First-principles data

Ti2Be2Ga (space group P4/mbm, #127) by r²SCAN → atomic volume 13 A^3/atom